Relaxed structures from a DFT study of Au substituting for Cu at the Σ5 (310)[001] symmetric tilt grain boundary in fcc Cu; one Au atom per 0.20 nm² of boundary, pulled along its normal at 0 K with the lateral lattice held, 40-site bicrystal 3.6 Å across at its narrowest with boundaries 12 Å apart

They can include metastable forms, forms that only their symmetry keeps from distorting, and reference structures, such as a clean host or a free molecule. Many lattices were held, and may come from another functional. Learned potentials proposed many of the starting structures, and made any amorphous part.

A periodic cell (2 Au and 38 Cu atoms), relaxed in RPBE with the lattice held, which leaves a tensile stress of 9.8 GPa along z:
40
Lattice="3.6801 0 0 0 5.8187 0 0 0 26.1024" pbc="T T T"
Cu 0.912 0.913 0
Au 2.752 4.754 0.002
Cu 0.912 3.129 1.308
Cu 2.753 1.37 1.859
Cu 0.913 5.467 2.426
Cu 2.752 3.732 3.113
Cu 0.913 1.98 3.717
Cu 2.752 0.245 4.337
Cu 0.912 4.337 4.955
Cu 2.753 2.597 5.597
Cu 0.912 0.863 6.211
Cu 2.753 4.952 6.84
Cu 0.913 3.218 7.454
Cu 2.752 1.479 8.097
Cu 0.912 5.569 8.714
Cu 2.752 3.836 9.335
Cu 0.913 2.085 9.939
Cu 2.752 0.348 10.621
Cu 0.912 4.447 11.194
Cu 2.752 2.686 11.742
Au 0.911 1.06 13.047
Cu 2.751 4.901 13.053
Cu 2.752 2.683 14.359
Cu 0.912 4.443 14.909
Cu 2.753 0.346 15.477
Cu 0.913 2.082 16.164
Cu 2.752 3.835 16.766
Cu 0.913 5.567 17.388
Cu 2.752 1.477 18.004
Cu 0.913 3.216 18.648
Cu 2.752 4.95 19.262
Cu 0.913 0.863 19.89
Cu 2.752 2.596 20.505
Cu 0.912 4.335 21.147
Cu 2.753 0.245 21.765
Cu 0.912 1.979 22.386
Cu 2.752 3.73 22.988
Cu 0.913 5.468 23.675
Cu 2.752 1.369 24.244
Cu 0.912 3.13 24.794

A periodic cell (2 Au and 38 Cu atoms), relaxed in RPBE with the lattice held, which leaves a tensile stress of 11.9 GPa along z:
40
Lattice="3.6801 0 0 0 5.8187 0 0 0 26.8208" pbc="T T T"
Au 2.749 4.762 0.007
Cu 0.91 3.143 1.347
Cu 2.75 1.374 1.928
Cu 0.91 5.473 2.523
Cu 2.75 3.73 3.218
Cu 0.91 1.986 3.819
Cu 2.75 0.25 4.462
Cu 0.91 4.339 5.099
Cu 2.75 2.599 5.753
Cu 0.91 0.866 6.38
Cu 2.751 4.954 7.027
Cu 0.91 3.22 7.653
Cu 2.75 1.48 8.308
Cu 0.91 5.569 8.944
Cu 2.749 3.832 9.587
Cu 0.909 2.088 10.188
Cu 2.749 0.346 10.883
Cu 0.909 4.445 11.478
Cu 2.749 2.676 12.058
Au 0.909 1.059 13.401
Cu 2.749 4.887 13.41
Cu 2.75 2.671 14.755
Cu 0.909 4.441 15.338
Cu 2.75 0.342 15.934
Cu 0.91 2.085 16.627
Cu 2.749 3.83 17.227
Cu 0.91 5.567 17.872
Cu 2.75 1.48 18.508
Cu 0.91 3.219 19.162
Cu 2.75 4.953 19.789
Cu 0.911 0.866 20.436
Cu 2.75 2.6 21.064
Cu 0.91 4.34 21.716
Cu 2.75 0.253 22.354
Cu 0.909 1.99 22.998
Cu 2.75 3.734 23.598
Cu 0.91 5.478 24.291
Cu 2.75 1.379 24.887
Cu 0.91 3.15 25.471
Cu 0.91 0.933 26.816

A periodic cell (2 Au and 38 Cu atoms), relaxed in RPBE with the lattice held, which leaves a tensile stress of 12.9 GPa along z:
40
Lattice="3.6801 0 0 0 5.8187 0 0 0 27.5393" pbc="T T T"
Au 2.749 4.758 0.475
Cu 0.909 3.002 1.462
Cu 2.749 1.29 2.048
Cu 0.909 5.39 2.667
Cu 2.749 3.65 3.357
Cu 0.909 1.922 3.974
Cu 2.749 0.202 4.618
Cu 0.909 4.306 5.261
Cu 2.749 2.581 5.916
Cu 0.909 0.857 6.552
Cu 2.749 4.957 7.209
Cu 0.909 3.233 7.845
Cu 2.749 1.508 8.5
Cu 0.909 5.612 9.143
Cu 2.749 3.892 9.787
Cu 0.909 2.165 10.405
Cu 2.749 0.424 11.093
Cu 0.909 4.524 11.712
Cu 2.749 2.812 12.301
Au 0.909 1.055 13.284
Cu 2.749 4.915 13.906
Cu 2.748 2.524 15.079
Cu 0.908 4.33 15.814
Cu 2.748 0.258 16.486
Cu 0.908 2.013 17.103
Cu 2.748 3.75 17.702
Cu 0.908 5.51 18.383
Cu 2.748 1.446 19.027
Cu 0.908 3.197 19.684
Cu 2.748 4.944 20.325
Cu 0.908 0.875 20.977
Cu 2.748 2.622 21.618
Cu 0.908 4.373 22.276
Cu 2.748 0.309 22.919
Cu 0.908 2.068 23.6
Cu 2.748 3.806 24.2
Cu 0.908 5.56 24.815
Cu 2.748 1.488 25.487
Cu 0.908 3.294 26.224
Cu 0.909 0.901 27.397

A periodic cell (2 Au and 38 Cu atoms), relaxed in RPBE with the lattice held, which leaves a tensile stress of 13.4 GPa along z:
40
Lattice="3.6801 0 0 0 5.8187 0 0 0 27.8985" pbc="T T T"
Au 2.744 4.778 0.564
Cu 0.904 2.997 1.503
Cu 2.745 1.289 2.117
Cu 0.905 5.382 2.748
Cu 2.745 3.642 3.426
Cu 0.905 1.92 4.047
Cu 2.745 0.198 4.699
Cu 0.906 4.302 5.343
Cu 2.745 2.58 6.002
Cu 0.905 0.855 6.641
Cu 2.746 4.955 7.303
Cu 0.906 3.231 7.944
Cu 2.745 1.509 8.602
Cu 0.906 5.613 9.247
Cu 2.745 3.892 9.899
Cu 0.904 2.169 10.52
Cu 2.745 0.427 11.197
Cu 0.905 4.52 11.826
Cu 2.744 2.814 12.444
Au 0.905 1.029 13.379
Cu 2.745 4.904 14.122
Cu 2.745 2.5 15.283
Cu 0.904 4.304 16.053
Cu 2.744 0.239 16.739
Cu 0.904 1.996 17.349
Cu 2.743 3.733 17.952
Cu 0.903 5.494 18.639
Cu 2.743 1.434 19.288
Cu 0.903 3.187 19.949
Cu 2.744 4.937 20.596
Cu 0.903 0.869 21.25
Cu 2.743 2.619 21.899
Cu 0.903 4.373 22.56
Cu 2.743 0.313 23.21
Cu 0.903 2.075 23.896
Cu 2.744 3.811 24.498
Cu 0.905 5.569 25.107
Cu 2.744 1.503 25.795
Cu 0.904 3.309 26.566
Cu 0.905 0.905 27.732

A periodic cell (2 Au and 38 Cu atoms), relaxed in RPBE with the lattice held, which leaves a tensile stress of 13.6 GPa along z:
40
Lattice="3.6801 0 0 0 5.8187 0 0 0 28.0781" pbc="T T T"
Au 2.744 4.791 0.614
Cu 0.903 2.99 1.524
Cu 2.745 1.287 2.164
Cu 0.904 5.373 2.791
Cu 2.744 3.633 3.464
Cu 0.905 1.912 4.087
Cu 2.745 0.191 4.742
Cu 0.905 4.294 5.388
Cu 2.745 2.571 6.046
Cu 0.905 0.847 6.689
Cu 2.745 4.948 7.352
Cu 0.905 3.224 7.995
Cu 2.746 1.502 8.652
Cu 0.906 5.604 9.299
Cu 2.746 3.883 9.953
Cu 0.906 2.162 10.576
Cu 2.746 0.423 11.251
Cu 0.906 4.511 11.877
Cu 2.745 2.807 12.514
Au 0.906 1.008 13.432
Cu 2.746 4.896 14.23
Cu 2.747 2.486 15.388
Cu 0.907 4.291 16.169
Cu 2.746 0.227 16.862
Cu 0.906 1.985 17.469
Cu 2.747 3.723 18.074
Cu 0.906 5.485 18.762
Cu 2.746 1.426 19.412
Cu 0.906 3.181 20.075
Cu 2.745 4.931 20.726
Cu 0.906 0.865 21.381
Cu 2.746 2.616 22.031
Cu 0.906 4.369 22.693
Cu 2.746 0.31 23.344
Cu 0.906 2.073 24.031
Cu 2.746 3.81 24.637
Cu 0.906 5.567 25.244
Cu 2.746 1.503 25.937
Cu 0.905 3.305 26.715
Cu 0.905 0.9 27.88
